Computed values

Formula  System  Functional  Remark  Initial-state Zn 1s binding-energy shift (relative to its element's mean in the defect-free film) [eV]  Initial-state Zn 1s binding-energy shift (relative to the same atom without the defect) [eV]
amorphous-phase InGaZnO4  Zn atom (bonded to 5 O; 3.98 Å from the defect) at an O vacancy (charge 0; the missing O was bonded to 3 In and 1 Ga; nearest metals Ga at 1.4 Å, In at 1.9 Å, In at 2.2 Å, In at 2.6 Å and Ga at 3.4 Å)  DFT (r2SCAN)  not checked against measurements; a learned potential made the glass; with the core hole its sign may differ  0.08  0.02